r²SCAN with HSE06 band edges gives Mg on the In site in GaIn3P4 [#215] (Δμ at the growth limit of lowest defect ΔHf) a formation energy with Fermi level at valence band top (charge 0) of 1.21 eV and a formation energy with Fermi level at valence band top (charge -1) of 1.26 eV.
r²SCAN predicts that the (1 1 1) Rh3LaB surface [#221] (terminated by a half-occupied layer of B over LaRh3) has a tensile surface stress averaged over directions of 2.2 N/m.